Computed values

With BLYP+D3, we obtain for beta-zinc tetraborate a theoretical widest gap in the density of states around E<sub>F</sub> of 5.864 eV and a theoretical energy gap between occupied and unoccupied states of 5.864 eV.

With M06-2X, we obtain for rhombohedral K<sub>3</sub>YCl<sub>6</sub> [R-3] a theoretical widest gap in the density of states around E<sub>F</sub> of 8.784 eV and a theoretical energy gap between occupied and unoccupied states of 8.784 eV.